| Compound | Symmetry | Case | Functional | Total magnetic moment per atom [Bohr magnetons per atom] |
|---|---|---|---|---|
| AuCo4Ti | F-43m, no. 216 | - | PBEsol | 0.8 |
| Fe2P2O7 | C2/m, no. 12 | (010) facet, 8.0 Å thick | r2SCAN+rVV10 | 0.7 |